{"formula": "ferroelectric orthorhombic HfO2", "case": "V_O-V_O complex, charge -1, spin 1/2, on the O site with 4 Hf at a mean 2.18 Å and the O site with 4 Hf at a mean 2.18 Å, about C1 symmetry, nucleus: Hf with 7 O at 2.03 to 2.26 Å, 3.48 Å from the atom with the most spin", "xc": "PBEsol on HSE06 geometries", "remark": "hardly checked against measurements for such a metal; this charge is never the stable one; the electron may be partly the host's own; the orbital term is left out, and may be large; the isotropic part lacks core polarization", "A_iso(¹⁷⁷Hf) [MHz]": 13.3, "¹⁷⁷Hf dipolar HFC A_dip (A∥ = A_iso + 2A_dip) [MHz]": -0.49}